Computed values

We ran PBEsol (partly with r2SCAN force constants) + T-matrix and Boltzmann transport on the point defect Ba_{C} in 4H-SiC in P63mc (4H phase, h site of the C sublattice, +2 charge state, spin moment 2 μB, excluding scattering by free carriers, isotropic average) (remark: the same calculation in r2SCAN missed its lab check on dopants that give free carriers; the defect's scattering is probably a little low; leaves out scattering by the defect's spin or reorientation; from a small supercell, whose images affect the defect strongly; sensitive to a small gap between the defect's levels) and found that its lattice thermal conductivity at 300 K (1e17 defects/cm³) is 419 W/(m K), its lattice thermal conductivity at 300 K (1e18 defects/cm³) is 392 W/(m K), its lattice thermal conductivity at 300 K (1e19 defects/cm³) is 292 W/(m K) and its lattice thermal conductivity at 300 K (1e20 defects/cm³) is 112 W/(m K).